ZnMn3O7 [R-3], +2% biaxial strain in the (0001) plane, other dimensions held by DFT-PBEsol → avg. NN distance rNN 1.893 Å, min. O–1NN distance 1.863 Å, longest center-to-vertex distance in the O coordination polyhedron 1.989 Å
pyrite-type CdS2 [Pa-3, No. 205], +3% strain along [111], no Poisson relaxation by DFT-PBEsol → avg. NN distance rNN 2.288 Å, min. Cd–1NN distance 2.696 Å, longest center-to-vertex distance in the Cd coordination polyhedron 2.716 Å
MgSnO2 [P3m1], on the lattice of MgZnO2 by DFT-PBE → avg. NN distance rNN 1.950 Å, average Sn-site bond length (4 nearest neighbors) 2.181 Å
GeTe, sheet, +1% biaxial strain in its plane by DFT-r2SCAN → avg. NN distance rNN 2.713 Å, thickness t measured between outermost atomic centres 2.882 Å, min. Te–1NN distance 2.713 Å, longest center-to-vertex distance in the Te coordination polyhedron 3.422 Å
FeS, ultrathin sheet by DFT-PBE → avg. NN distance rNN 2.170 Å, thickness t measured between outermost atomic centres 2.436 Å, a 3.591 Å, average S-site bond length (4 nearest neighbors) 2.170 Å
Bi2Se2Te, ultrathin sheet by DFT (LDA) → avg. NN distance rNN 2.902 Å, thickness t measured between outermost atomic centres 7.204 Å, a 4.154 Å, average Bi-site bond length (3 nearest neighbors) 2.832 Å
monoclinic W3Ge2Si4 [C2/m, No. 12], +4.5% shear deformation between [001] and [010] by DFT-PBEsol → avg. NN distance rNN 2.589 Å, min. Si–1NN distance 2.579 Å, longest center-to-vertex distance in the Si coordination polyhedron 2.719 Å
rhombohedral ScGa2AlO6 [R3, No. 146], same cell size and shape as ScIn2AlO6 by DFT-PBE → avg. NN distance rNN 2.009 Å, average Ga-site bond length (6 nearest neighbors) 2.153 Å
monoclinic Si2GeO6 [C2, No. 5], +1.5% strain along [100], no Poisson relaxation by DFT-PBE → avg. NN distance rNN 1.645 Å
trigonal ZnSnN2 [P3m1, No. 156], same cell size and shape as MnSnN2 by rev-vdW-DF2 → avg. NN distance rNN 1.981 Å, average Zn-site bond length (4 nearest neighbors) 2.225 Å
orthorhombic CoFe [Pmm2, No. 25], ε_biax = -3% in the (001) plane, all other strains zero by DFT-PBEsol → avg. NN distance rNN 2.345 Å, min. Co–1NN distance 2.345 Å, longest center-to-vertex distance in the Co coordination polyhedron 2.414 Å
SnSb2Te4, ultrathin sheet, +6% in-plane uniaxial strain perpendicular to the shortest lattice vector, other dimensions fixed by DFT-PBEsol → avg. NN distance rNN 3.055 Å, thickness t measured between outermost atomic centres 10.69 Å, min. Te–1NN distance 2.993 Å, longest center-to-vertex distance in the Te coordination polyhedron 3.188 Å
SnCdO2 [P4mm], on the lattice of SnZnO2 by rev-vdW-DF2 → avg. NN distance rNN 2.194 Å, average Cd-site bond length (4 nearest neighbors) 2.197 Å
InGaTe2 [I222], +2.25% uniaxial strain along [100], other dimensions held by DFT-PBE → avg. NN distance rNN 2.920 Å, min. Ga–1NN distance 2.696 Å, longest center-to-vertex distance in the Ga coordination polyhedron 3.664 Å
tetragonal TiSiO4 [I-4, No. 82], same cell size and shape as GeSiO4 by DFT-PBEsol → avg. NN distance rNN 1.655 Å, average Ti-site bond length (4 nearest neighbors) 1.799 Å
Bi2InSbS6, ultrathin sheet by DFT-r2SCAN → avg. NN distance rNN 2.663 Å, thickness t measured between outermost atomic centres 6.464 Å, a 3.927 Å, lattice parameter b 6.861 Å, mean first-shell distance at the S site 2.796 Å
Tl2CdSnTe4 [I-42m], on the lattice of Tl2CdGeTe4 by DFT-PBE → avg. NN distance rNN 3.019 Å, average Sn-site bond length (4 nearest neighbors) 2.812 Å
trigonal ordered In0.75Ga0.25Se0.5S0.5 [P3m1, No. 156], ε_biax = -3% in the (0001) plane, all other strains zero by PBE+D3(BJ) → avg. NN distance rNN 2.523 Å, min. S–1NN distance 2.505 Å, longest center-to-vertex distance in the S coordination polyhedron 2.508 Å
ScBiSb2Te6, sheet, +1% biaxial strain in its plane by DFT-PBEsol → avg. NN distance rNN 2.946 Å, thickness t measured between outermost atomic centres 7.231 Å, min. Bi–1NN distance 2.966 Å, longest center-to-vertex distance in the Bi coordination polyhedron 3.295 Å
β-Li3PO4 [Pmn21, No. 31], ε_biax = +1.5% in the (100) plane, all other strains zero by DFT-PBE → avg. NN distance rNN 1.713 Å, min. P–1NN distance 1.561 Å, longest center-to-vertex distance in the P coordination polyhedron 1.565 Å
monoclinic Hg2CrO4 [C2/c, No. 15], same cell size and shape as Hg2MoO4 by r²SCAN+rVV10 → avg. NN distance rNN 1.863 Å, average Cr-site bond length (4 nearest neighbors) 1.672 Å
orthorhombic MoO3 [Pna21, No. 33], +0.75% shear deformation between [001] and [010] by DFT (LDA) → avg. NN distance rNN 1.770 Å, min. Mo–1NN distance 1.743 Å, longest center-to-vertex distance in the Mo coordination polyhedron 2.140 Å
hexagonal NbWCo6 [P-6m2, No. 187], ε_biax = +2.4% in the (0001) plane, all other strains zero by DFT-PBEsol → avg. NN distance rNN 2.490 Å, min. Nb–1NN distance 2.575 Å, longest center-to-vertex distance in the Nb coordination polyhedron 2.594 Å
HfWN2 [P-6], +2.25% biaxial strain in the (0001) plane, other dimensions held by DFT-r2SCAN → avg. NN distance rNN 2.122 Å, min. W–1NN distance 2.038 Å, longest center-to-vertex distance in the W coordination polyhedron 2.177 Å